| Compound | Symmetry | System | Functional | Volume [Å³ per atom] |
|---|---|---|---|---|
| CBrN | P4/nmm | under an applied pressure of 1 GPa | r2SCAN+D3(BJ) | 20.5 |
| BiAsTe₃ | C2/m | - | r2SCAN+D3(BJ) | 32.0 |
| CoPtRu6Si8 | Pm | - | DFT (PBEsol) | 13.2 |
| Pb₂Sn₃HgTe₆ | C2/m | [010] axis strained uniaxially by -1.6% | DFT (PBEsol) | 31.0 |
| Al₂B₂N₃As | P3m1 | - | r2SCAN+rVV10 | 13.1 |
| MoCl₆ | P3̄1m | - | rev-vdW-DF2 | 24.4 |
| Li₂SnGeS₄ | Cm | ε_biax = -1.5% in the (100) plane | LAK | 22.1 |
| GaBNP | Cmm2 | - | rVV10 | 16.8 |
| CdAg₃ | Pnma | - | DFT (r2SCAN) | 18.0 |
| TaAl₅ | R32 | - | DFT (r2SCAN) | 15.9 |
| MgAu₂SnS₄ | P4̄2m | - | SevenNet-l3i5 (machine-learned potential) | 24.4 |
| Ag2SnSbSe4 | P2/m | -1.2% biaxial strain in the (001) plane | DFT (r2SCAN) | 23.2 |